DFT results

HISS predicts that the (100) surface of Na3TaS4 (space group I-42m) (9.2 Å film) has a computed smallest direct gap of 3.013 eV.
PET-OMAD-S (machine-learned potential) gives Lu$_{2}$C$_{3}$N$_{6}$ (space group R32) a shear modulus (Hill average) of 27.60 GPa, a Young's modulus (Hill average) of 74.54 GPa, an elastic constant C11 of 84.76 GPa, an elastic constant C12 of 52.62 GPa, an elastic constant C13 of 75.58 GPa and an elastic constant C33 of 300.2 GPa.
HLE16 gives In incorporated on the Si sublattice (In$_{\mathrm{Si}}$) (site 1 of 2) in BeMgSi$_{2}$P$_{4}$ (space group I$\bar{4}$) (on 1 of 10 sublattice sites) (remark: doubtful: the cells may be in different spin or electronic states, so their differences needn't come from the stated change) a computed widest gap near the Fermi level of 2.107 eV.
r2SCAN gives FeCuO3 (space group R-3) (remark: not the ground state) a largest spin moment on one atom of 1.889 μB.
r2SCAN+rVV10 predicts that Ti incorporated on the Zr sublattice (Ti$_{\mathrm{Zr}}$) in Zr$_{2}$Be$_{17}$ (space group R$\bar{3}$m) (on 1 of 4 sublattice sites) has a density of states within about 0.4 eV of the Fermi level of 0.161 states/eV per atom.
MS1 gives Al$_{4}$PtGe(101) surface (space group P4/mmm) (6.9 Å thick film) a density of states within about 0.2 eV of the Fermi level of 0.226 states/eV per atom.
PBEsol gives a neutral In-site vacancy (V$_{\mathrm{In}}$) (site 1 of 2) in BiIn$_{2}$Au$_{2}$Sb (space group P$\bar{4}$m2) (supercell size: 24 atoms, reference: pure elements) a formation energy of 1.07 eV.
MACE-MPA-0 (machine-learned potential) gives MgNi2Al (space group P4/mmm) (remark: without LO-TO splitting) a highest zone-center phonon of 301 cm-1.
r2SCAN predicts that Sr$_{2}$Te$_{5}$Se (space group Cmm2) has a formation energy of -0.93 eV/atom.
MS-B86bl gives W$_{3}$V$_{3}$N$_{4}$(110) surface (space group P4mm) (4.1 Å thick film) a density of states within about 0.2 eV of the Fermi level of 0.523 states/eV per atom.
PBEsol gives GaAl$_{3}$S$_{2}$Se$_{4}$ (space group P1) (remark: doubtful: it relaxed to a cell whose proportions differ from the given one's by over 8%) a hole mass (harmonic mean over directions) of 1.118 m_e, a shear modulus (Hill average) of 20.43 GPa, a Young's modulus (Hill average) of 50.42 GPa, a highest zone-centre vibration of the computed cell of 476.4 cm⁻¹, an energy of mixing from Ga2SSe2 and Al2SSe2 in the Imm2 structure of 1.675 meV/atom and a Poisson's ratio (Hill average) of 0.234.
HSE06 predicts that RuCr$_{8}$(110) surface (space group I4/mmm) (12.1 Å thick film) has a work function of 4.93 eV.
r2SCAN+D3(BJ) gives a neutral Ti-on-Zr antisite defect (Ti$_{\mathrm{Zr}}$) (site 2 of 2) in TiZr$_{2}$Hf$_{2}$S$_{10}$ (space group Cm) (cell size N$_{atoms}$ = 30) a mean outward shift of the defect site's first shell of neighbours of -0.101 Å and a largest shift of a host atom of 0.112 Å.
PBEsol gives AlPtLi$_{2}$(110) surface (space group F$\bar{4}$3m) (10.6 Å thick film) a surface energy of 1.16 J/m2.
PBEsol gives Ag$_{6}$SrAs$_{2}$ (space group P4/mmm) a density of states within about 0.4 eV of the Fermi level of 0.321 states/eV per atom.
PBEsol gives BiInS$_{2}$(010) surface (space group C2/m) (7.4 Å thick film) (remark: doubtful: the gap is so narrow that the bands may be crossed or inverted) a computed smallest direct gap of 0.432 eV.
HSE12s+SOC gives a nanosheet of ReWTaS$_{6}$ (space group Cm) (3-layer) (remark: doubtful) an ionization potential of 5.59 eV.
r2SCAN predicts that a (10-10) film of Y3PtZn3Si2 (about 12 Å thick (on the ordered crystal's own axes), with La for the outermost Y) has a work function of 2.42 eV.
LAK gives FeMgO$_{2}$ (space group P4/mmm) a density of states within about 0.4 eV of the Fermi level of 0.499 states/eV per atom, a spin polarisation near the Fermi level of -100 % and a largest spin moment on one atom of 3.685 μB.
PBEsol predicts that Ru$_{2}$WSi (space group P4/mmm) (remark: without LO-TO splitting) has a highest zone-center phonon of 356 cm-1.
GAM predicts that Ge incorporated on the Ti sublattice (Ge$_{\mathrm{Ti}}$) in C15 Co$_{2}$Ti (dopant: Ge, 12.5%) has a density of states within about 0.4 eV of the Fermi level of 1.464 states/eV per atom, a spin polarisation near the Fermi level of -38.64 %, a net spin moment of the cell of 17.16 μB and a largest spin moment on one atom of 1.475 μB.
PBEsol predicts that CuCo$_{4}$ (space group R$\bar{3}$m) has a lattice constant a of 2.458 Å, a lattice constant c of 30.35 Å, a density of 9.388 g/cm³, a mean distance to the nearest neighbour of 2.421 Å and a shortest distance between two atoms of 2.412 Å.
PBEsol predicts that Rb12Zn6PTe11 (space group P1) has a largest spin moment on one atom of 0.384 μB.
MACE-MPA-0 (machine-learned potential) predicts that As incorporated on the Se sublattice (As$_{\mathrm{Se}}$) (site 2 of 4) in WTaSe$_{2}$Te$_{2}$ (space group P3m1) (on 1 of 12 sublattice sites) (remark: doubtful: it includes the strain energy of another functional's geometry) has a substitution energy of 1.32 eV.
HSE06 gives Ag$_{3}$BaSb$_{2}$(100) surface (space group C2/m) (7.9 Å thick film) a density of states within about 0.2 eV of the Fermi level of 0.160 states/eV per atom.
r2SCAN predicts that Ga incorporated on the Al sublattice (Ga$_{\mathrm{Al}}$) (next to 8 Al, 2 Cu and 2 Ti) in Al$_{9}$CuAgTi (space group P4mm) (on 1 of 36 sublattice sites) has a lattice constant a of 3.918 Å, a lattice constant c of 12.20 Å, a mean distance from the doped site to its 12 nearest neighbours of 2.804 Å and a change in volume per atom of -0.018 %.
PBEsol predicts that BaLi$_{2}$SiTe$_{4}$(100) surface (space group I$\bar{4}$2m) (11.2 Å thick film) has a surface energy of 0.33 J/m2.
r2SCAN+rVV10 predicts that SnNi$_{4}$Sr$_{2}$Sb$_{3}$ (space group P$\bar{4}$m2) has a density of states within about 0.4 eV of the Fermi level of 0.556 states/eV per atom.
HSE06 predicts that Zn$_{6}$CdS$_{7}$ (space group R3m) has a computed widest gap near the Fermi level of 2.774 eV and a computed gap between filled and empty levels of 2.774 eV.
r2SCAN gives AlOsMoLi(110) surface (space group F$\bar{4}$3m) (10.6 Å thick film) a density of states within about 0.2 eV of the Fermi level of 0.590 states/eV per atom.
r2SCAN predicts that Co$_{6}$SiGe$_{3}$ (space group Cm) has a volume of 12.2 Å³/atom.
PBEsol gives a neutral Al vacancy (site 2 of 3) in InAl3P2As2 (space group Pm) (32-atom cell, from the pure elements) a formation energy of 3.31 eV.